First-principles data

We ran r²SCAN on orthorhombic NpMn$_2$Si$_2$ [Immm, #71] and found that its theoretical band gap is 0.00 eV. We ran an optimally tuned hybrid with spin-orbit coupling on monoclinic K$_4$WO$_4$Te [Pm, #6] and found that its theoretical band gap is 4.11 eV. We ran an optimally tuned hybrid with spin-orbit coupling on chalcopyrite LiGaTe$_2$ and found that its theoretical band gap is 2.70 eV. In the lab, it shows a band gap of 2.31 eV (chalcopyrite). We ran r2SCANh on orthorhombic Sr$_3$VHO$_4$ [Pmmm, #47] and found that its theoretical band gap is 2.29 eV. When MgGa [P4/mmm] is calculated with GGA-PBE, the theoretical band gap is 0.00 eV. We ran r²SCAN on orthorhombic SrLa$_2$Ru [Pnma, #62] and found that its theoretical band gap is 0.00 eV. When Li4TiO4 [P-43m] is calculated with HSE, the theoretical band gap is 6.38 eV. When tetragonal Pb$_2$AlF$_4$ [I4/mmm, #139] is calculated with r²SCAN, the theoretical band gap is 0.00 eV. When Pt2SeBr2 [I41/amd] is calculated with HSE, the theoretical band gap is 2.05 eV. We ran HSE on rhombohedral Rb$_2$Mg(TeO$_3$)$_2$ [R$\bar{3}$m, #166] and found that its theoretical band gap is 5.11 eV. We ran r²SCAN on tetragonal CrFeGe$_3$ [P$\bar{4}$c2, #116] and found that its theoretical band gap is 0.00 eV. When tetragonal CaThF$_4$ [P4/mmm, #123] is calculated with r²SCAN, the theoretical band gap is 0.00 eV.